Formula & Symmetry & Case & Theory & Remark & Result \\
\hline
trigonal Al5Ga3N7P & #156 & Sn-on-Al substitution (site 1 of 5), 1 of 15 replaced & r²SCAN & doubtful: the moment doesn't fit the electron count, so bands are partly filled on this k-mesh & net spin magnetic moment per cell 0.537 Bohr magnetons; max. atomic spin moment ms 0.089 Bohr magnetons \\
CaNiF6 & R-3 & O substituting for F, 1 in 24 & r²SCAN+rVV10 & - & net spin magnetic moment per cell 1 Bohr magnetons; max. atomic spin moment ms 0.844 Bohr magnetons \\
tetragonal Ba3SiO5 (tribarium silicate) & #140 & Mg-on-Si substitution, 1 of 4 replaced & r²SCAN+rVV10 & - & net spin magnetic moment per cell 2 Bohr magnetons; max. atomic spin moment ms 0.286 Bohr magnetons \\
Cs2NiP2S6 & P21/c & Rb substituting for Cs, 1 in 8 & vdW-DF2 & - & net spin magnetic moment per cell 8 Bohr magnetons; max. atomic spin moment ms 1.255 Bohr magnetons \\
BaCu3O4 & Cmmm & Te substituting for Cu (site 2 of 2), 1 in 12 & r²SCAN & doubtful: the moment doesn't fit the electron count, so bands are partly filled on this k-mesh & net spin magnetic moment per cell 3.926 Bohr magnetons; max. atomic spin moment ms 0.579 Bohr magnetons \\
L12 Pt3Sn & #221 & Re-on-Sn substitution, 1 of 8 replaced & WC & doubtful & net spin magnetic moment per cell 2.026 Bohr magnetons \\
monoclinic CaFeLaO6Sn & #7 & Cl-on-O substitution (site 6 of 6), 1 of 24 replaced & N12 & not the ground state & net spin magnetic moment per cell 15 Bohr magnetons; max. atomic spin moment ms 3.799 Bohr magnetons \\
monoclinic O7Ta2Th & #12 & N-on-O substitution (site 1 of 7), 1 of 28 replaced & PBEsol & - & net spin magnetic moment per cell 1 Bohr magnetons; max. atomic spin moment ms 0.558 Bohr magnetons \\
tetragonal Al2CO (aluminum monoxycarbide) & #122 & neutral H in an interstitial position, supercell size: 32 atoms & r²SCAN & doubtful & net spin magnetic moment per cell 0.258 Bohr magnetons; max. atomic spin moment ms 0.005 Bohr magnetons \\
Nb2O5 & P-1 & Ga substituting for Nb, 1 in 8 & PBEsol & doubtful: it relaxed to a cell whose proportions differ from the given one's by over 8% & net spin magnetic moment per cell 1.919 Bohr magnetons; max. atomic spin moment ms 0.842 Bohr magnetons \\
orthorhombic KRbS & #62 & As-on-S substitution, 1 of 8 replaced & PBEsol+SOC & doubtful: the moment doesn't fit the electron count, so bands are partly filled on this k-mesh & net spin magnetic moment per cell 0.842 Bohr magnetons; max. atomic spin moment ms 0.263 Bohr magnetons; maximum absolute site-resolved orbital moment m_orb 0.079 Bohr magnetons \\
spinel magnesium orthosilicate & - & Be-on-Si substitution, 1 of 4 replaced & r²SCAN+rVV10 & - & net spin magnetic moment per cell 2 Bohr magnetons; max. atomic spin moment ms 0.364 Bohr magnetons \\
orthorhombic magnesium silicon nitride & #33 & Ge-on-N substitution (site 2 of 2), 1 of 16 replaced & PBEsol & - & net spin magnetic moment per cell 1 Bohr magnetons; max. atomic spin moment ms 0.217 Bohr magnetons \\
Bi3InSe6 & Cm & Ti substituting for Bi (site 2 of 3), 1 in 9 & rVV10 & doubtful: the moment doesn't fit the electron count, so bands are partly filled on this k-mesh & net spin magnetic moment per cell 0.778 Bohr magnetons; max. atomic spin moment ms 0.680 Bohr magnetons \\
trigonal Pb3SSeTe & #156 & As-on-Se substitution (site 2 of 2), 1 of 6 replaced & PBEsol & doubtful & net spin magnetic moment per cell 0.264 Bohr magnetons; max. atomic spin moment ms 0.059 Bohr magnetons \\
RbLaTl2Br6 & R3 & Ba substituting for Rb, 1 in 4 & PBEsol & - & net spin magnetic moment per cell 1 Bohr magnetons; max. atomic spin moment ms 0.139 Bohr magnetons \\
I6Mg2Mn & - & neutral vacancy on the Mn sublattice in a sheet, supercell size: 36 atoms & r²SCAN & - & net spin magnetic moment per cell 13 Bohr magnetons; max. atomic spin moment ms 4.486 Bohr magnetons \\
rhombohedral Ba6Ni5O15 & #155 & Co-on-Ni substitution (site 3 of 3), 1 of 5 replaced & PBEsol & doubtful: the cell isn't fully relaxed & net spin magnetic moment per cell 3 Bohr magnetons; max. atomic spin moment ms 1.640 Bohr magnetons \\
Rb2MgCdF6 & P4/mmm & neutral Rb vacancy, 40-atom cell & PBEsol & doubtful & net spin magnetic moment per cell 0.239 Bohr magnetons; max. atomic spin moment ms 0.030 Bohr magnetons \\
cubic HfV2O7 (hafnium pyrovanadate) & #205 & La-on-Hf substitution, 1 of 4 replaced & r²SCAN+D3(BJ)-ATM & - & net spin magnetic moment per cell 1 Bohr magnetons; max. atomic spin moment ms 0.053 Bohr magnetons \\
tetragonal NiPt6W & #123 & neutral vacancy on the Ni sublattice, supercell size: 32 atoms & HISS & doubtful & net spin magnetic moment per cell 6.205 Bohr magnetons \\
AgAlO2 & P63/mmc & Pt substituting for Al, 12.5% Pt & PBEsol & doubtful & net spin magnetic moment per cell 0.184 Bohr magnetons; max. atomic spin moment ms 0.081 Bohr magnetons \\
YBiCl6 & C2 & S substituting for Cl (site 2 of 3), 1 in 24 & r²SCAN & - & net spin magnetic moment per cell 1 Bohr magnetons; max. atomic spin moment ms 0.751 Bohr magnetons \\
Sr3V2O8 & R-3m & Zn substituting for V, 1 in 4 & r²SCAN & - & net spin magnetic moment per cell 3 Bohr magnetons; max. atomic spin moment ms 0.647 Bohr magnetons \\
monoclinic AlCu2InS2Se2 & #5 & As-on-Se substitution, 1 of 10 replaced & mBEEF & - & net spin magnetic moment per cell 0.998 Bohr magnetons; max. atomic spin moment ms 0.161 Bohr magnetons \\
orthorhombic Mn3Rb2Se4 & #72 & neutral Rb self-interstitial, supercell size: 36 atoms & r²SCAN+rVV10 & not the ground state & net spin magnetic moment per cell 59 Bohr magnetons; max. atomic spin moment ms 4.479 Bohr magnetons \\
trigonal MnO6Pd2 & #162 & neutral vacancy on the Pd sublattice, supercell size: 27 atoms & TASK & - & net spin magnetic moment per cell 4.998 Bohr magnetons; max. atomic spin moment ms 2.803 Bohr magnetons \\
rhombohedral AlGa2In4P7 & #160 & neutral vacancy on the In sublattice (site 4 of 4), supercell size: 42 atoms & PBEsol & doubtful & net spin magnetic moment per cell 0.984 Bohr magnetons \\
Li2In2SiS6 & Cc & neutral Li-on-Si antisite, 44-atom cell & LDA & - & net spin magnetic moment per cell 1 Bohr magnetons; max. atomic spin moment ms 0.359 Bohr magnetons \\
MgAl2O4 spinel & Fd-3m & Cu substituting for Mg, 12.5% Cu & HLE17 & - & net spin magnetic moment per cell 1.004 Bohr magnetons; max. atomic spin moment ms 0.574 Bohr magnetons \\
ScAgTiS4 & Imma & Sb substituting for Ti, 1 in 4 & r²SCAN+D3(BJ)-ATM & doubtful & net spin magnetic moment per cell 0.239 Bohr magnetons; max. atomic spin moment ms 0.056 Bohr magnetons \\
scheelite-type YVO4 & I41/a & Hf substituting for V, 1 in 4 & r²SCAN & - & net spin magnetic moment per cell 1 Bohr magnetons; max. atomic spin moment ms 0.195 Bohr magnetons \\